Computed values

| compound | space group | system | functional | remark | result |
|---|---|---|---|---|---|
| hydroxylated (-111) surface of monoclinic HfO2 with 2.3 terminal and 2.3 bridging OH groups per nm² | - | F atom (bonded to N; one of 3 alike) of intact adsorbed NF3, adsorption density 0.76 nm⁻² | r2SCAN on r2SCAN+rVV10 geometries | at best metastable, as a reacted form is lower | Bader charge of F (ground state) -0.28 e; range of the initial-state F 1s shifts over the like atoms (highest less lowest) 0.09 eV |
| alpha-Al2O3 | R-3c | F on O's site next to N on O's site, charge 0, atom: F with 4 Al at 1.87 to 2.26 Å, part of the defect | PBEsol ΔSCF on r2SCAN geometries | such values missed their lab check, which had only other elements | core-level F 1s binding-energy shift (relative to F on O's site at charge +1) -0.65 eV |
| anatase TiO2 | I41/amd | Sn on Ti's site, charge +1, spin 1/2, about C2v symmetry, nucleus: Sn with 6 O at 2.00 to 2.19 Å, part of the defect, 2.19 Å from the atom with the most spin | r2SCAN on HSE06 geometries | the isotropic part lacks core polarization | isotropic ¹¹⁹Sn hyperfine coupling a 142 MHz; axial ¹¹⁹Sn hyperfine coupling b (A∥ = a + 2b) 5.05 MHz |
| H interstitial in amorphous In-Ga-Zn-O (In:Ga:Zn = 3:1:1) | - | q = -1, H–In = 1.82 and 2.17 Å, nearest O at 2.62 Å from H | r²SCAN | a learned potential made the glass; this method's wavenumbers just missed their lab check | highest harmonic wavenumber of H 1486 cm-1; Bader charge of H -0.45 e |
| InGaZnO4 with an amorphous structure | - | Ga atom (bonded to 4 O; 2.83 Å from the defect) at interstitial H (charge -1; as H on metal; nearest metals Ga at 1.6 Å, Zn at 2.0 Å, Ga at 2.8 Å, In at 3.0 Å and Ga at 3.3 Å) | LAK on r2SCAN geometries | such values missed their lab check; a learned potential made the glass; usually not the lowest form at this charge; includes a lasting rearrangement of the glass | quadrupole coupling C_Q of ⁷¹Ga -17.2 MHz |
| tetragonal O2 Zr1 | P42/nmc | sodium replacing zirconium (NaZr) | r²SCAN | this charge state isn't settled | Bader charge of the Na atom (defect charge +3) 0.88 e; Bader charge of the Na atom (defect charge -1) 0.88 e; Bader charge of the Na atom (defect charge -3) 0.88 e |
| gas-phase dissociative electron attachment e⁻ + phenol → C6H5O (SMILES Oc1[c]cccc1) + H⁻ | - | - | PBE0-D3(BJ)//ωB97X-D3(BJ) | not checked against measurements | thermochemical threshold energy at 0 K 4.07 eV |
| Ti,C-codoped wurtzite AlN with 2.08% of the cation sites occupied by Ti and 2.08% of the anion sites by C | - | σ = 0, single SQS configuration, Al47TiCN47 | r2SCAN+rVV10 | - | effective coordination number of Al 4.0; mean bond length of Al 1.892 Å; effective coordination number of Ti 4.0; mean bond length of Ti 1.939 Å; effective coordination number of N 4.0; mean bond length of N 1.892 Å |
| F-atom loss on electron ionization of gaseous TaO2F (products: TaO2⁺ + F + 2 e⁻) | - | - | ωB97M-V//ωB97X-D3(BJ) | not checked against measurements | thermochemical threshold energy at 0 K 14.65 eV |
| a-Si2N2O (NH2: 1.7 nm⁻², OH: 3.4 nm⁻², NH: 3.4 nm⁻²) | - | reaction N-H* + SnCl4 → N-SnCl3* + HCl, lateral cell area 1.18 nm², under 10 Pa of gas | transition-state theory on rev-vdW-DF2//r2SCAN+rVV10 | this method missed its lab check on sticking probabilities; a higher saddle may lie on the way; an upper limit; its edge-sharing tetrahedra may be unusually reactive; one patch of a glass that a learned potential made; the slab has a lower form | Arrhenius activation energy of the reaction from the adsorbed state (250 °C) 0.72 eV; log10 of the rate constant of the reaction from the adsorbed state in s⁻¹ (250 °C) 6.1; log10 of the reaction probability per collision (250 °C) -3.3 |
| c-In2O3 | - | manganese replacing indium (MnIn), charge 0, spin 2, on the In site with 6 O at a mean 2.19 Å, about C2 symmetry, nucleus: In with 6 O at 2.14 to 2.20 Å, 3.39 Å from the atom with the most spin, mean of 2 alike | HSE06 | - | quadrupole coupling eQVzz/h of ¹¹⁵In 156 MHz; field-gradient asymmetry η 0.27; net spin on the atom (in its Voronoi cell) 0.003 electrons; net s spin on the atom (in its PAW sphere) 0.001 electrons; net p spin on the atom (in its PAW sphere) 0.002 electrons |
| a Ga dangling bond (backed by two As and one O) near the interface of Al2O3 on cation-terminated In0.5Ga0.5As(001) | - | 0.5 Å into the In0.5Ga0.5As from interface 2, the lower cation-terminated (001) face of In0.5Ga0.5As against Al2O3, total charge 0, reaction: Ga-H + H′2 → Ga-H′ + HH′ | r²SCAN | one path at one site in one model; not checked against measurements | reverse barrier 0.72 eV |